Calculated properties

r2SCAN+rVV10 gives Ga/La co-substituted wurtzite AlN with cation-site fractions of 12.5% Ga and 12.5% La (zero stress, one Al36Ga6La6N48 special quasirandom structure (SQS)) a longitudinal bulk acoustic wave velocity along the c axis, open circuit of 8.71 km/s.